DFT results

Task: estimate the transition-state theory on optB88-vdW//r2SCAN+rVV10 result for Hf(NO3)4 adsorbed on a full inhibitor layer of aniline (bound by aniline + OH* → C6H6N* + H2O; 4.2 per nm²), less one molecule per cell, on a-HfO2 (6.7 OH/nm²) (1.19 nm² surface unit cell) (remark: not checked against measurements; one patch of a glass that a learned potential made; with estimated vibrations).
Answer: Arrhenius activation energy of molecular desorption at 250 °C 0.87 eV, lg(k_des/s⁻¹), molecular desorption, T = 150 °C 7.2, lg(k_des/s⁻¹), molecular desorption, T = 250 °C 9.2 and lg(k_des/s⁻¹), molecular desorption, T = 350 °C 10.6

Q: What does transition-state theory on ωB97M-V//r2SCAN+rVV10 give for tricarbonyl(trimethylenemethane)ruthenium adsorbed on α-cristobalite SiO2(101) with 4.9 OCH3 per nm² (1.63 nm² cell) (remark: not checked against measurements)?
A: The Arrhenius activation energy of molecular desorption at 250 °C is 0.44 eV, the lg(k_des/s⁻¹), molecular desorption, T = 150 °C is 11.6 and the lg(k_des/s⁻¹), molecular desorption, T = 250 °C is 12.6.